When Ni2CoGa (space group I4/mmm) is calculated with r²SCAN, the max. atomic moment is 1.70 Bohr magnetons, the magnetization is 0.58 T, the Fermi-level spin polarization magnitude is 17 % and the energy of the lowest non-ferromagnetic order relative to the ferromagnetic state is 65 meV per magnetic atom.